Calculated properties

Within SevenNet-l3i5 (machine-learned potential), ZrTi5N6 (C2/m, No. 12) (-2% biaxial strain in the (001) plane) is found to have a ΔE vs. the undeformed cell of 12.69 meV/atom and an average in-plane stress (σ_xx + σ_yy)/2 (tensile > 0) of -10.33 GPa. Within DFT (PBE), In2GaAl3P2N4 (P1, No. 1) (+3.6% biaxial strain in the (001) plane, other dimensions held) is found to have a ΔE vs. the undeformed cell of 32.11 meV/atom and an average in-plane stress (σ_xx + σ_yy)/2 (tensile > 0) of 8.832 GPa. SnSi3O8 (C2/m) (+1% biaxial strain in the (010) plane) was studied in rigid-ion Morse (force field), where its ΔE vs. the undeformed cell equals 2.471 meV/atom and its average in-plane stress (σ_xx + σ_yy)/2 (tensile > 0) equals 4.233 GPa. Within MACE-MPA-0 (machine-learned potential), LaIrSi3 (I4mm, No. 107) (-0.75% biaxial strain in the (110) plane) is found to have a ΔE vs. the undeformed cell of 1.503 meV/atom and an average in-plane stress (σ_xx + σ_yy)/2 (tensile > 0) of -1.755 GPa. ordered Hg0.75Zn0.25Te (P-4m2, No. 115) (+2.4% biaxial strain in the (001) plane, other dimensions held) was studied in DFT-LDA, where its ΔE vs. the undeformed cell equals 11.03 meV/atom and its average in-plane stress (σ_xx + σ_yy)/2 (tensile > 0) equals 2.222 GPa. W3Ge2Si4 (Fmm2, No. 42) (-1.2% uniaxial strain along [010]) was studied in SevenNet-l3i5 (machine-learned potential), where its ΔE vs. the undeformed cell equals 2.015 meV/atom and its uniaxial stress σ (positive in tension) equals -3.786 GPa. Within BLYP, TiNiGe (Pnma, No. 62) (+2.4% biaxial strain in the (010) plane, other dimensions held) is found to have a ΔE vs. the undeformed cell of 16.24 meV/atom and an average in-plane stress (σ_xx + σ_yy)/2 (tensile > 0) of 6.902 GPa. IrCu3Al8 (C222, No. 21) (+2% biaxial strain in the (001) plane) was studied in r2SCAN meta-GGA (remark: doubtful), where its ΔE vs. the undeformed cell equals 7.215 meV/atom.